compound & space group & method & magnetization M [Bohr magnetons per atom] \\
\hline
Cs3Ce2AcS6 & C2/m & r²SCAN+rVV10 & 0.00 \\
Na3Li3MnI8 & R-3m & r²SCAN+U+rVV10 & 0.00 \\
ScNi$_{12}$Sn$_{3}$ & P4/mmm & r2SCAN & 0.06 \\
Nb$_{5}$VRu$_{4}$ & P4/mmm & r2SCAN & 0.00 \\
Sr$_{3}$Ir$_{2}$O$_{9}$ & R-3c & r2SCAN & 0.00 \\
Sc2OCl2 & C2/m & r²SCAN+rVV10 & 0.00 \\
Cs$_{2}$AuBr$_{4}$ & P4/mmm & r²SCAN+rVV10 & 0.00 \\
HfCoRhIn & F-43m & r2SCAN & 0.00 \\
Cs$_{2}$CaVBr$_{6}$ & R-3m & r²SCAN+U+rVV10 & 0.00 \\
Na$_{3}$Fe$_{3}$(PO$_{4}$)$_{4}$ & C2/c & r²SCAN+U & 0.00 \\
YSc2Mg & I4/mmm & r2SCAN & 0.00 \\
Fe4InSb12 & Im-3 & r2SCAN & 0.00 \\
Tl$_{8}$PaSe$_{6}$ & R-3 & r²SCAN+rVV10 & 0.07 \\
Y$_{5}$Sc$_{5}$Si$_{6}$ & Amm2 & r2SCAN & 0.04 \\
Fe4Ni5 & I4/mmm & r2SCAN & 1.73 \\
NaMnCl$_{4}$ & C2/c & r²SCAN+U+rVV10 & 0.00 \\
NaOs$_{2}$Br$_{8}$ & P-1 & r²SCAN+rVV10 & 0.00 \\
americium dibromide & Pnma & r²SCAN+rVV10 & 2.33 \\
CrNiRh$_{2}$ & Pmmm & r2SCAN & 0.00 \\
double perovskite Sr$_{2}$LuRuO$_{6}$ & - & r2SCAN & 0.00 \\
RbTlPaBr$_{6}$ & P-31c & r²SCAN+rVV10 & 0.11 \\
Sr$_{2}$CrPt$_{4}$Ge$_{3}$ & P-4m2 & r2SCAN & 0.00 \\
Ca$_{2}$NiCoN$_{2}$ & P4$_{2}$/mnm & r2SCAN & 0.17 \\
copper pyrovanadate & C2/m & r2SCAN & 0.00 \\